Task: estimate the r2SCAN result for a Ga atom (bonded to 4 O; 2.11 Å from the defect) at an O vacancy with two H 4.0 and 5.8 Å away (charge +2; as one H on metal and a hydroxyl; the missing O was bonded to 3 Ga; the metals nearest to the vacant site are Ga at 2.1 Å, Ga at 2.2 Å, Ga at 2.6 Å, Ga at 2.8 Å and Ga at 3.0 Å) in amorphous In-Ga mixed oxide with a molar In-to-Ga ratio of 1:5 (remark: not checked against measurements; a learned potential made the glass; includes a lasting rearrangement of the glass; without the cell's charged background, about 0.2 eV higher per unit of positive charge; with the core hole its sign may differ).
Answer: initial-state Ga 1s core-level binding energy shift relative to the Ga average in the defect-free film 0.95 eV and change in the atom's initial-state Ga 1s binding energy on introducing the defect 0.40 eV

Task: estimate the r2SCAN result for a Ga atom (bonded to 4 O; 3.30 Å from the defect) at an O vacancy (charge +2; the missing O was bonded to 2 Ga and 1 Zn; nearest metals Zn at 1.7 Å, Ga at 2.2 Å, Ga at 2.6 Å, Ga at 3.1 Å and Zn at 3.1 Å) in amorphous Ga-Zn mixed oxide with a molar Ga-to-Zn ratio of 2:1 (remark: not checked against measurements; a learned potential made the glass; includes a lasting rearrangement of the glass; without the cell's charged background, about 0.2 eV higher per unit of positive charge; with the core hole its sign may differ).
Answer: initial-state Ga 1s core-level binding energy shift relative to the Ga average in the defect-free film -0.11 eV and change in the atom's initial-state Ga 1s binding energy on introducing the defect 0.20 eV

Task: estimate the r2SCAN result for a Ga atom (bonded to 4 O; to 5 O without the defect; 2.05 Å from the defect) at an O vacancy (charge +2; the missing O was bonded to 2 Ga and 1 Zn; nearest metals Ga at 2.0 Å, Ga at 2.3 Å, Ga at 2.6 Å, Zn at 2.7 Å and In at 3.4 Å) in amorphous In-Ga-Zn oxide (In:Ga:Zn = 1:4:1) (remark: not checked against measurements; a learned potential made the glass; includes a lasting rearrangement of the glass; without the cell's charged background, about 0.2 eV higher per unit of positive charge; with the core hole its sign may differ).
Answer: initial-state Ga 1s core-level binding energy shift relative to the Ga average in the defect-free film 0.29 eV and change in the atom's initial-state Ga 1s binding energy on introducing the defect 0.51 eV

Q: What does r2SCAN give for a Ga atom (bonded to 4 O and 1 H; to 5 O without the defect; 1.81 Å from the defect) at an O vacancy holding one H (charge +1; as H on metal; the missing O was bonded to 3 Ga; nearest metals Ga at 1.7 Å, Ga at 1.9 Å, Ga at 2.3 Å, Ga at 3.0 Å and Ga at 3.7 Å) in Ga2O3 in the amorphous phase (remark: not checked against measurements; a learned potential made the glass; without the cell's charged background, about 0.2 eV higher per unit of positive charge; with the core hole its sign may differ)?
A: The initial-state Ga 1s core-level binding energy shift relative to the Ga average in the defect-free film is 0.40 eV and the change in the atom's initial-state Ga 1s binding energy on introducing the defect is 0.68 eV.

Q: What does r2SCAN give for a Ga atom (bonded to 5 O; 3.70 Å from the defect) at an O vacancy holding one H (charge -1; as H on metal; the missing O was bonded to 3 Ga and 1 Zn; nearest metals Ga at 1.6 Å, Ga at 1.7 Å, Ga at 2.3 Å, Zn at 2.6 Å and Ga at 3.4 Å) in amorphous Ga-Zn mixed oxide with a molar Ga-to-Zn ratio of 5:1 (remark: not checked against measurements; a learned potential made the glass; metals trap two of the electrons; without the cell's charged background, about 0.2 eV higher per unit of positive charge; with the core hole its sign may differ)?
A: The initial-state Ga 1s core-level binding energy shift relative to the Ga average in the defect-free film is -0.04 eV and the change in the atom's initial-state Ga 1s binding energy on introducing the defect is -0.07 eV.

Task: estimate the r2SCAN result for a Ga atom (neighbours O at 1.86, 1.88, 1.89, 1.97 and 1.98 Å; nearest metal Ga at 2.88 Å; 3.97 Å from the defect) at an O vacancy (charge +2; the missing O was bonded to 2 In and 1 Ga; nearest metals In at 2.1 Å, In at 2.7 Å, Ga at 3.0 Å, Ga at 3.0 Å and Ga at 3.2 Å) in amorphous In-Ga mixed oxide with a molar In-to-Ga ratio of 1:1 (remark: not checked against measurements; a learned potential made the glass; includes a lasting rearrangement of the glass; without the cell's charged background, about 0.2 eV higher per unit of positive charge; with the core hole its sign may differ).
Answer: initial-state Ga 1s core-level binding energy shift relative to the Ga average in the defect-free film -0.39 eV and change in the atom's initial-state Ga 1s binding energy on introducing the defect -0.25 eV

Task: estimate the r2SCAN result for a Ga atom (bonded to 5 O; 3.55 Å from the defect) at an O vacancy holding one H (charge +1; as H on metal; the missing O was bonded to 1 In and 2 Ga; nearest metals Ga at 1.7 Å, In at 2.2 Å, Ga at 2.4 Å, In at 3.2 Å and Ga at 3.6 Å) in amorphous In-Ga oxide (In:Ga = 1:2) (remark: not checked against measurements; a learned potential made the glass; without the cell's charged background, about 0.2 eV higher per unit of positive charge; with the core hole its sign may differ).
Answer: initial-state Ga 1s core-level binding energy shift relative to the Ga average in the defect-free film 0.40 eV and change in the atom's initial-state Ga 1s binding energy on introducing the defect 0.17 eV

Q: What does r2SCAN give for a Ga atom (bonded to 5 O; to 4 O without the defect; 3.80 Å from the defect) at interstitial H (charge -1; as H on metal; nearest metals Zn at 1.6 Å, Zn at 1.7 Å, Zn at 2.9 Å, Zn at 3.1 Å and Zn at 3.2 Å) in amorphous In-Ga-Zn oxide (In:Ga:Zn = 1:3:6) (remark: not checked against measurements; a learned potential made the glass; usually not the lowest form at this charge; includes a lasting rearrangement of the glass; without the cell's charged background, about 0.2 eV higher per unit of positive charge; with the core hole its sign may differ)?
A: The initial-state Ga 1s core-level binding energy shift relative to the Ga average in the defect-free film is -0.06 eV and the change in the atom's initial-state Ga 1s binding energy on introducing the defect is -0.07 eV.

Task: estimate the r2SCAN result for a Ga atom (bonded to 4 O; 3.66 Å from the defect) at an O vacancy holding one H (charge -1; as H on metal; the missing O was bonded to 2 Ga and 1 Zn; nearest metals Ga at 1.2 Å, Ga at 1.8 Å, Zn at 2.1 Å, Ga at 3.4 Å and Ga at 3.7 Å) in amorphous Ga-Zn mixed oxide with a molar Ga-to-Zn ratio of 1:1 (remark: not checked against measurements; a learned potential made the glass; metals trap two of the electrons; without the cell's charged background, about 0.2 eV higher per unit of positive charge; with the core hole its sign may differ).
Answer: initial-state Ga 1s core-level binding energy shift relative to the Ga average in the defect-free film -0.04 eV and change in the atom's initial-state Ga 1s binding energy on introducing the defect 0.09 eV

Task: estimate the r2SCAN result for a Ga atom (bonded to 4 O; 3.23 Å from the defect) at an O vacancy holding two H (charge 0; as two H on metals; the missing O was bonded to 3 In and 1 Zn; nearest metals In at 2.0 Å, Zn at 2.1 Å, In at 2.2 Å, In at 2.3 Å and Zn at 3.6 Å) in amorphous oxide with a metal composition of In:Ga:Zn = 2:1:2 (remark: not checked against measurements; a learned potential made the glass; with the core hole its sign may differ).
Answer: initial-state Ga 1s core-level binding energy shift relative to the Ga average in the defect-free film -0.04 eV and change in the atom's initial-state Ga 1s binding energy on introducing the defect -0.12 eV